When SnS3 (P21/m, No. 11) is calculated with derived from the RPA on formation and cohesion (on r2SCAN's orbitals), the ΔEf per S atom (RPA) is -0.49 eV.
We ran derived from the RPA on formation and cohesion (on r2SCAN's orbitals) on Pd2SnS12 (P1) and found that its ΔEf per S atom (RPA) is -0.21 eV.